the MoAl₂O₆ (100) surface (space group P4₂/mnm) (slab thickness = 4.5 Å) was studied in MS1, where its calculated smallest direct gap equals 2.143 eV.

Within PBEsol+SOC, a slab model of the (110) surface of Al₅Ni (~8 Å thick) is found to have a work function of 4.50 eV.

A neutral vacancy on the Mg sublattice in Bi₂Mg₂Ba (space group I4/mmm) (45-atom host supercell, chemical potentials taken from the elemental phases) was studied in hybrid DFT (HSE06) (remark: doubtful: it includes the strain energy of another functional's geometry), where its formation energy equals 1.73 eV.

Rb2NiBr4Cl2 (space group I4/mmm) was studied in MACE-MPA-0 (machine-learned potential), where its elastic constant C44 equals 6.39 GPa, its Poisson's ratio (Hill average) equals 0.321, its longitudinal speed of sound in a polycrystal equals 2.142 km/s, its transverse speed of sound in a polycrystal equals 1.101 km/s and its elastic Debye temperature equals 117.8 K.

HfZrSn (space group Pnma) was studied in DFT (PBEsol), where its volume equals 21.3 Å³/atom.

A Mo dopant on a Mn site in MnZrGe₂ (space group P4/nmm) (on 1 of 8 sublattice sites) was studied in DFT (PBEsol), where its substitution energy equals 0.44 eV.

The (100) surface of Zr4CoNi (space group I422) (9.5 Å film) was studied in SevenNet-0 (machine-learned potential), where its surface energy equals 2.05 J/m2.

MoGe (space group P2₁3) was studied in LAK, where its density of states within about 0.4 eV of the Fermi level equals 0.642 states/eV per atom.

L12 PtNi3 (space group Pm-3m) was studied in HISS, where its density of states within about 0.2 eV of the Fermi level equals 0.289 states/eV per atom, its spin polarisation near the Fermi level equals -17.55 % and its largest spin moment on one atom equals 0.945 μB.

A Sc dopant on a Zr site in rock-salt zirconium carbide (on 1 of 16 sublattice sites) was studied in DFT (r2SCAN), where its substitution energy equals 0.97 eV.

Within r2SCAN+D3(BJ), Te substituting for Se in HfTaS2Se2 (space group P-3m1) (1 in 8) is found to have a lattice constant a of 3.569 Å, a lattice constant c of 12.26 Å, a mean distance from the doped site to its 3 nearest neighbours of 2.794 Å and a change in volume per atom of 1.629 %.

An isolated sheet of WTaS₃Se (space group Cm) (thickness 1 layer) was studied in HSE06+D3(BJ), where its density of states within about 0.2 eV of the Fermi level equals 0.305 states/eV per atom.

Within PET-MAD-S 1.6 (machine-learned potential), As substituting for Ge (next to 2 Ge, 3 Si and 5 W) in W4MoGe5Si5 (space group P1) (1 in 10) is found to have a substitution energy of 0.23 eV.

Within MACE-MPA-0+D3(BJ) (machine-learned potential), LiSr4Bi3O12 (space group Im-3m) is found to have a Poisson's ratio (Hill average) of 0.266, a longitudinal speed of sound in a polycrystal of 4.961 km/s, a transverse speed of sound in a polycrystal of 2.802 km/s and an elastic Debye temperature of 378.9 K.

A slab model of the (110) surface of AlOs (≈11 Å thick, Os → Ir substitution at the outermost Os sites) was studied in hybrid DFT (HSE06), where its work function equals 4.90 eV.

An Al dopant on a Ge site in Ba₃GeO₅ (space group P4̄3m) (on 1 of 4 sublattice sites) was studied in hybrid DFT (HSE06) (remark: doubtful: the run may have ended in a false, metastable or unconverged electronic or spin state), where its calculated widest gap near the Fermi level equals 3.993 eV.